Simulation summary

Task: estimate the GGA-PBEsol result for Ni2Ru3Mo5 (Cm, No. 8) (at 7.5 GPa).
Answer: N(E) within ~0.2 eV of E_F 0.923 states/eV per atom

Task: estimate the r2SCAN meta-GGA result for GaFeO4 (P2_1/c, No. 14) (remark: not the ground state).
Answer: crystal density 5.505 g/cm³, mean nearest-neighbour distance 1.841 Å, unit cell dimension a 5.323 Å, b-axis lattice constant 4.431 Å, cell parameter along the c axis 5.300 Å and angle between the a and c axes of the conventional cell 113.8 °

Task: estimate the HSE06 hybrid DFT result for Mg5Ag6Al (Immm).
Answer: volume 18.0 A^3/atom

Q: What does GGA-PBEsol give for Fe2BiScO6 (R3, No. 146) (ISPIN = 1)?
A: The volume is 10.2 A^3/atom.

Q: What does v2-sregTM give for TiWMo2Si2Ge6 (Imm2)?
A: The N(E) within ~0.4 eV of E_F is 0.323 states/eV per atom.

Task: estimate the DD-RSH-CAM result for C14H14F2N2OZn (P-1, No. 2).
Answer: computed band gap E_g 4.35 eV

Q: What does rMS-RPBEl give for MnPtPd2 (P4/mmm) (remark: doubtful: it includes the strain energy of another functional's geometry)?
A: The formation energy is -0.39 eV atom⁻¹.

Q: What does r2SCAN meta-GGA give for Zn2Ni2SrBaGe4 (C222, No. 21) (at 12 GPa)?
A: The N(E) within ~0.2 eV of E_F is 0.437 states/eV per atom.